{"formula": "Ti3Pt3Ge2Si", "sg": "C2221", "xc": "PBE", "directional harmonic mean hole mass ⟨1/mh*⟩⁻¹ [m_0]": 0.691, "energy relative to the I-4m2 ordering [meV/atom]": -1.085}
{"formula": "NbTa3N4O4", "sg": "Cm, #8", "xc": "PBE", "remark": "doubtful", "directional harmonic mean hole mass ⟨1/mh*⟩⁻¹ [m_0]": 1.202}
{"formula": "otavite (CdCO3)", "sg": "R-3c", "xc": "PBEsol", "directional harmonic mean hole mass ⟨1/mh*⟩⁻¹ [m_0]": 1.634}
{"formula": "SnSiCO6", "sg": "P2", "xc": "PBE", "directional harmonic mean hole mass ⟨1/mh*⟩⁻¹ [m_0]": 2.551}
{"formula": "Al3YLa2O9", "sg": "P4/mmm, #123", "case": "+0.75% (001) biaxial strain", "xc": "LAK", "remark": "doubtful", "directional harmonic mean hole mass ⟨1/mh*⟩⁻¹ [m_0]": 0.958}
{"formula": "Hg2Mg2SeSTe2", "sg": "Pmm2", "xc": "LDA", "directional harmonic mean hole mass ⟨1/mh*⟩⁻¹ [m_0]": 0.158}
{"formula": "Sc2GaBN4", "sg": "Pm, #6", "xc": "PBE", "remark": "doubtful", "directional harmonic mean hole mass ⟨1/mh*⟩⁻¹ [m_0]": 0.984}
{"formula": "GaNaTe2", "sg": "I-42d, #122", "case": "using the AgGaTe2 cell parameters", "xc": "r2SCAN", "directional harmonic mean hole mass ⟨1/mh*⟩⁻¹ [m_0]": 0.488}
{"formula": "ZnY2P2Br2", "sg": "R3m, #160", "case": "using the Y2CdP2Br2 cell parameters", "xc": "PBE", "remark": "doubtful: the gap is so narrow that the bands may be inverted", "directional harmonic mean hole mass ⟨1/mh*⟩⁻¹ [m_0]": 8.182}
{"formula": "cubic TiPbO3", "sg": "Pm-3m, #221", "xc": "mBJ", "directional harmonic mean hole mass ⟨1/mh*⟩⁻¹ [m_0]": 0.543}
{"formula": "Zn5Mg3S8", "sg": "Pm, #6", "xc": "r2SCAN", "directional harmonic mean hole mass ⟨1/mh*⟩⁻¹ [m_0]": 0.574}
{"formula": "Ba2LaNbO6", "sg": "C2/m", "case": "-3.6% biaxial strain in the (001) plane", "xc": "PBEsol", "directional harmonic mean hole mass ⟨1/mh*⟩⁻¹ [m_0]": 1.997, "E_strain [meV/atom]": 22.74, "direction-averaged in-plane stress σip (positive for tension) [GPa]": -6.571}
{"formula": "Ti2InCsO6", "sg": "P4/mmm, #123", "case": "using the CsInHf2O6 cell parameters", "xc": "PBE", "remark": "doubtful: the gap is so narrow that the bands may be inverted", "directional harmonic mean hole mass ⟨1/mh*⟩⁻¹ [m_0]": 1.244}
{"formula": "Mg4SSeTe2", "sg": "Aem2, #39", "xc": "r²SCAN+rVV10", "remark": "doubtful", "directional harmonic mean hole mass ⟨1/mh*⟩⁻¹ [m_0]": 0.723}
{"formula": "InGaAlAs3", "sg": "Cm", "xc": "LDA", "directional harmonic mean hole mass ⟨1/mh*⟩⁻¹ [m_0]": 0.097}
{"formula": "ZrTiO4", "sg": "P-421m", "xc": "PBEsol", "directional harmonic mean hole mass ⟨1/mh*⟩⁻¹ [m_0]": 2.517}